Simulation summary

Calculations on ZnSnN2 [Pmc21] with SevenNet-l3i5 (machine-learned potential) yield an energy relative to the ordered Pna21 structure of 1.457 meV atom⁻¹.